Simulation summary

| Compound | System | Functional | Remark | Result |
|---|---|---|---|---|
| elementary step AlFI₂* → AlI₂* + F* at the Al/Ni-terminated (110) surface of NiAl | - | r²SCAN+rVV10//rev-vdW-DF2 | this method puts whole depositions too far uphill; a bond is so stretched that an adsorbate may be little more than its pieces | ΔE_r (each adsorbed species calculated separately) 1.02 eV |
| gaseous BCl2(O2CH) | name: dichloro(formato)borane | ωB97X-D3(BJ) | - | B Hirshfeld charge 0.23 e; Hirshfeld charge per Cl atom -0.06 e; Hirshfeld charge on the formato ligand -0.12 e |